Calculations on W substituting for Li (site 2 of 2) in hexagonal LiO in P63/mmc (1 in 16) with r²SCAN+SOC yield a total spin moment per cell of 0.979 Bohr magnetons, a maximum atom-resolved spin moment of 0.235 Bohr magnetons and a maximum absolute site-resolved orbital moment m_orb of 0.025 Bohr magnetons.
Calculations on orthorhombic Ca₃MgAg₂Tl₆Al₃ in F222, #22 with r2SCAN yield a mean Ag–neighbor distance (8 nearest neighbors) of 2.971 angstrom.
With DD-r²SCANH, we obtain for neutral interstitial oxygen in rhombohedral SnSiO₃ in R3̄, #148 (30-atom simulation cell) a calculated largest energy gap near the Fermi level of 4.397 eV and a calculated electronic gap between occupied and empty levels of 4.397 eV.
Calculations on a neutral niobium vacancy defect (site 3 of 6) in orthorhombic Nb₁₄PtSn in Cmmm, #65 (32-atom simulation cell) with HSE06 yield a DOS near E_F (about ±0.4 eV) of 0.832 states/eV per atom.
Calculations on a sheet of CoAlCl6 in C2 (1 layer) with rVV10 yield an ionisation energy of 7.10 eV.
Calculations on tetragonal Na₂InGaS₄ in I4̄, #82 with r2SCAN yield a polycrystalline shear modulus in the Voigt-Reuss-Hill approximation of 11.50 GPa, a polycrystalline Young's modulus (Hill) of 31.02 GPa, a single-crystal elastic constant C11 of 71.22 GPa, a single-crystal elastic constant C12 of 29.13 GPa, a single-crystal elastic constant C13 of 32.19 GPa and a single-crystal elastic constant C33 of 29.25 GPa.
Calculations on a (010) slab of orthorhombic Zr₄Co in Ibam, #72 (t_film = 18.9 Å) with r2SCAN yield a calculated band gap of 0.00 eV.
Calculations on orthorhombic WNi₂Co in Ama2, #40 with AM05 (remark: doubtful: it includes the strain energy of another functional's geometry) yield an E_f of -0.10 eV atom⁻¹.
With PBEsol, we obtain for a neutral Ti-on-Zn antisite in Ti3ZnN in Pm-3m (35-atom cell, from the pure elements) an E_form of 1.00 eV.
Calculations on tetragonal BaRuP in P4/nmm, #129 with PET-MAD-S 1.6 (machine-learned potential) (remark: without LO-TO splitting) yield an ω_max(Γ) of 366 1/cm.
Calculations on tetragonal In₂AlPSb₂ in I4̄m2, #119 with PBEsol (remark: doubtful: the gap is so narrow that the bands may be inverted) yield an electron band mass of 0.03 m_e.
Calculations on NbPt9Ga2 in P4/mmm with PBEsol yield a DOS near E_F (about ±0.4 eV) of 0.446 states/eV per atom.
Calculations on monoclinic In₂Ga₂Te₅S in Cm, #8 with rev-vdW-DF2 yield a strong-absorption onset (α = 10 μm⁻¹) of 1.317 eV, a reflectance R at λ = 589 nm of 40.73 %, a 589 nm refractive index of 3.852, an imaginary part of the refractive index at 589 nm of 1.566, a 193 nm refractive index of 1.188 and an imaginary part of the refractive index at 193 nm of 2.231.
Calculations on a (0001)-cut slab of CaAu₃Zn₃ (ca. 10 Å thick, in the ordered crystal's own setting) with HSE03 yield a vacuum work function of 3.26 eV.
Calculations on a (010) slab of orthorhombic HfPt₃Pd₄ in Immm, #71 (t_film = 6.0 Å) with PBEsol yield a DOS near E_F (about ±0.2 eV) of 1.058 states/eV per atom.
Calculations on tetragonal RuFe₂Al₃ in P4/mmm, #123 with SevenNet-l3i5 (machine-learned potential) (remark: without LO-TO splitting) yield an ω_max(Γ) of 349 1/cm.